Calculated properties

amorphous Ga-Zn-O with Ga:Zn = 1:5, Zn atom (bonded to 4 O; 3.76 Å from the defect) at an O vacancy holding one H (charge +1; as H on metal; the missing O was bonded to 4 Zn; nearest metals Zn at 1.6 Å, Zn at 2.0 Å, Zn at 2.1 Å, Zn at 2.9 Å and Zn at 3.5 Å) / DFT (r2SCAN) (remark: such values missed their lab check; a learned potential made the glass; the sign means little, as η is near 1) / quadrupole coupling C_Q of ⁶⁷Zn: 23.1 MHz / field-gradient asymmetry η: 0.98
5-atom niobium nucleus on the surface of monolayer WS2, lowest in energy among the flat-lying isomers / r2SCAN+rVV10 (remark: the flat form isn't level) / shortest Nb-Nb distance within the cluster: 2.36 Å / shortest distance to a surface S atom: 2.38 Å / net Bader charge on the cluster: 2.33 e / net Hirshfeld spin moment on the cluster: 0.8 μB / adhesion energy against the free cluster frozen in this shape (positive if bound): 5.42 eV
monoclinic HfO2, Al_Hf–Cu_i pair, charge +3, spin 1/2, about C1 symmetry, nucleus: Cu with 5 O at 1.80 to 2.36 Å, 1 Al at 2.53 Å and 1 Hf at 2.68 Å, part of the defect, 3.24 Å from the atom with the most spin / hybrid DFT (HSE06) (remark: transition-metal guests' couplings missed their lab check) / isotropic ⁶³Cu hyperfine coupling a: -1.50 MHz / axial ⁶³Cu hyperfine coupling b (A∥ = a + 2b): -1.66 MHz
Ge(110), with one H on each top Ge atom, etch step (*Ge)(*GeH)Ge(OH)2 + H2O(g) + NH3(g) → (*Ge)Ge(OH)3 + *GeH2 + NH3(g) (H2O breaking the Ge-Ge chain bond, with NH3 as the proton's relay; once the site has reacted with 1 H2O), 1.36 nm² cell / rev-vdW-DF2//r2SCAN+rVV10 (remark: not checked against measurements) / co-adsorption energy of both molecules before reaction (negative if bound): -0.96 eV / reaction energy (from the separated reactants to the separated products): 0.53 eV / reaction energy (from the separated reactants to the adsorbed products, before desorption): 0.34 eV / desorption energy of the gaseous product: 0.19 eV
C2H5-precovered Ru(0001) (4.9 C2H5 per nm²) with adsorbed N2, cell cross-section 1.02 nm^2 / rev-vdW-DF2 (remark: the layer has a lower arrangement that the search missed; the search may have missed a lower arrangement of the layer) / net Bader charge on the adsorbate: -0.36 e / work function change on adsorption: 0.19 eV / highest harmonic wavenumber of the adsorbate: 2040 cm-1
the first transition state in the aqueous cleavage of the Si-O bond of Si(OH)2-O in the ring Si(OH)2O(SiH2O)3 (a cluster model of SiO2) by HF with HCl, 3 further explicit waters, etchant at 1 mol/L, its parts already together, associative path; at this point: Si-F forms and 3 H transfers / ωB97M-V/SMD//B3LYP-D4 / Si-O Wiberg bond order (bond to the leaving group): 0.75 / intrinsic atomic orbital charge on the central Si: 1.93 e / intrinsic atomic orbital charge on the leaving O: -1.01 e / Si-F Wiberg bond order (forming bond): 0.17
Si(SiH3)3-H + F⁻ (aqueous Si-H cleavage, Si cluster model), without additional explicit water molecules, etchant 1 mol L⁻¹, associative route / LC-ωPBE-D3(BJ)/SMD//B3LYP-D4 (remark: this method missed its lab check; the change with temperature is unreliable; rough, as its top isn't a saddle; with so few waters the barrier may be far off) / log10 of the Eyring rate per bond in s⁻¹ (80 °C, 1 mol/L of etchant): -1.1
wurtzite ZnO, S_O, charge +1, spin 1/2, about C1 symmetry, nucleus: Zn with 3 O at 1.95 to 1.96 Å and 1 S at 2.27 Å, 2.27 Å from the atom with the most spin / DD-PBE0 on HSE06 geometries (remark: this charge is never the stable one; not fully relaxed; probably depends on the cell's size; sensitive to the k-mesh) / quadrupole coupling eQVzz/h of ⁶⁷Zn: 15.1 MHz / net spin on the atom (in its Voronoi cell): 0.005 electrons
reaction Ir(EtCp)(CO)2* → Ir(CO)2* + (EtCp)* on Ir(111) precovered with 7.4 O per nm², cell cross-section 1.61 nm^2 / harmonic transition-state theory on RPBE//rev-vdW-DF2 (remark: may be too fast, as any rise to the separated fragments isn't counted; the reactant is unbound in this method, so this means little) / log10 of the forward rate constant in s⁻¹ (200 °C): 8.1 / log10 of the forward rate constant in s⁻¹ (300 °C): 9.0 / log10 of the forward rate constant in s⁻¹ (400 °C): 9.7
dissociation step [Sc(C4H4O6)(H2O)4]⁺ = [Sc(C4H3O6)(H2O)4] + H⁺ (aqueous), ligand, in any protonation state: L-tartrate / ωB97M-V/C-PCM//B3LYP-D4 with no outer waters and a literature proton hydration energy (remark: the same calculation in ωB97M-V/SMD missed its lab check) / pKa at 25 °C: 0.6
monoclinic ZrO2, N_O–Si_Zr pair, charge state +2, 3-fold coordinated O site, C1 symmetry / HSE06 at r2SCAN's lattice / bond length N-O (at the defect): 1.351 Å / mean distance from Si to 3 O neighbours (for the defect's Si): 1.714 Å
NH2/H-terminated Si(100)-(2×1) (one of each per dimer, all NH2 on the same side of the dimer row), reaction N-H* + SiH3(NiPr2) → N-SiH3* + HNiPr2 (first ligand exchange), slab area 1.18 nm² per cell / transition-state theory on HSE06-D3(BJ)//r2SCAN+rVV10 (remark: r2SCAN+rVV10 missed its lab check on barriers) / log10 of the rate constant of crossing the barrier in s⁻¹ (from the adsorbed state, 100 °C): 0.7 / log10 of the rate constant of crossing the barrier in s⁻¹ (from the adsorbed state, 200 °C): 3.0 / log10 of the rate constant of crossing the barrier in s⁻¹ (from the adsorbed state, 300 °C): 4.5 / log10 of the rate constant of crossing the barrier in s⁻¹ (from the adsorbed state, 400 °C): 5.6